Computed values

According to GGA-PBE, titanium niobium indium boride (TiNb2InB4) in P-6m2 has an E_form of -0.7 eV/atom.
At the r2SCAN+rVV10 level, TaSbI2F6 in P-1 (no spin) shows a mean atomic volume of 23 Å^3/atom.